Computed values

formula & symmetry & case & functional & remark & result \\
\hline
Li$_2$NbO$_3$ & C2/m, monoclinic & antimony at the niobium position (Sb$_{\mathrm{Nb}}$), 1 out of 6 & DD-r2SCANH & - & theoretical gap between filled and empty levels 2.462 eV \\
ReMo3WS10 & Cm & atomically thin sheet, 2 layers & HISS & - & theoretical band gap 0.00 eV \\
La$_3$PSe$_2$ & C2/m, monoclinic & (010) facet, film 19.1 angstroms in thickness & HSE12s & doubtful: it includes the strain energy of another functional's geometry & surface energy 1.25 J/m2 \\
MnCu$_6$Ga & Amm2, orthorhombic & - & optPBE-vdW & - & density of states within about 0.4 eV of the Fermi level 0.418 states/eV per atom; largest spin moment on one atom 3.533 μB \\